DFT results

gas-phase reaction Mo(CO)5(PMe3) → Mo(CO)4(PMe3) + CO by CCSD(T)//PBE0-D3(BJ) -> bond dissociation enthalpy at 298 K 163.4 kJ/mol
amorphous SiO2 surface with 4.1 OH nm⁻², etch step (*O)3SiF + HF(g) → (*O)2SiF2 + *OH (HF breaking the Si-O back bond), initial first coordination shell of one Si: F at 1.58 Å and O at 1.60, 1.61, 1.63 Å, in-plane cell area 1.45 nm² by r²SCAN+rVV10 (remark: this method missed its lab check on barriers; one patch of a glass that a learned potential made; one site of one small amorphous model; the reference surface relaxed to a lower form; the surface is metastable, as it has a lower form) -> activation barrier (from the adsorbed state) 1.24 eV, transition-state energy (relative to the separated reactants) 0.75 eV, reverse barrier 2.13 eV
first transition state in the aqueous cleavage of the Si-F bond of Si(OH)3-F by H3PO4, 3 further explicit waters, etchant at 1 mol/L, associative path; at this point: Si-O forms by ωB97M-V/SMD//B3LYP-D4 -> Si-F Wiberg bond order (bond to the leaving group) 0.58, intrinsic atomic orbital charge on the central Si 1.97 e, intrinsic atomic orbital charge on the leaving F -0.61 e, Si-O Wiberg bond order (forming bond) 0.20
(-111) surface of monoclinic HfO2, bare at first, after ligand exchange of 0.8 O per nm² at a ratio of 2 Br per O, reaction O(surface) + 2 HBr(g) → 2 Br(surface) + H2O(g), cell area 1.31 nm² by rev-vdW-DF2//r²SCAN+rVV10 (remark: not checked against measurements) -> mean reaction energy (from zero up to this coverage) -2.11 eV
loss of O⁻ from OCH2CF3 on gas-phase electron attachment to leave neutral CF3CH2, parent molecule: 2,2,2-trifluoroethoxyl radical by B2GP-PLYP-D3(BJ)//ωB97X-D3(BJ) (remark: not checked against measurements) -> thermochemical threshold energy at 0 K 2.38 eV
prereactive complex in the gas-phase abstraction reaction of ZnCl2 with CH3 forming ZnCl and CH3Cl, 2S+1 = 2 by PBE0-D3(BJ)//ωB97X-D3(BJ) (remark: not checked against measurements) -> enthalpy at 298 K relative to the separated reactants -30.0 kJ/mol
[1-10]-axis Σ11 (332) symmetric tilt CSL boundary with silicon solute atoms in body-centred cubic molybdenum, sitting substitutionally on Mo positions, solute excess counted as 1.07 solute atoms per nm² by PBEsol + Landauer transport (remark: the same calculation in r2SCAN missed its lab check on pure metals' clean boundaries; may not be converged) -> specific resistance added to the clean boundary's -0.072 fΩ m², specific resistance 0.813 fΩ m², mean electron reflection probability 50.4 %, Landauer conductance per area 0.6192 ×10¹⁵ S/m²
Ru (0001), bare, reaction HfCp(NMe2)3 → C11H22HfN3* + H* (by C-H scission; HfCp(NMe2)3 = (cyclopentadienyl)tris(dimethylamido)hafnium) at a full inhibitor layer of 2,2,6,6-tetramethyl-3,5-heptanedione (enol) (bound by Hthd → C11H19O2* + ½ H2; 1.9 per nm²), less one molecule per cell,, 1.57 nm² supercell, gas pressure 10 Pa by transition-state theory on r²SCAN+rVV10 (remark: not checked against measurements; the inhibitors move aside, over an unknown barrier; with estimated vibrations) -> Arrhenius activation energy of the reaction from the adsorbed state (250 °C) 0.78 eV, log10 of the prefactor of the reaction from the adsorbed state in s⁻¹ (250 °C) 13.1, log10 of the rate constant of the reaction from the adsorbed state in s⁻¹ (250 °C) 5.6, log10 of the reverse rate constant in s⁻¹ (250 °C) 2.9, log10 of the reaction probability per collision (250 °C) 0.0